low-density amorphous InGaZnO$_4$ (5.53 g/cm³), O atom (bonded to 1 In and 2 Ga; 3.13 Å from the defect) at an O vacancy (charge 0; the missing O was bonded to 4 In; nearest metals In at 2.0 Å, In at 2.1 Å, In at 2.5 Å, In at 2.5 Å and Ga at 3.5 Å) by LAK on r2SCAN geometries (remark: such values missed their lab check; a learned potential made the glass) -> quadrupole coupling C_Q of ¹⁷O 5.64 MHz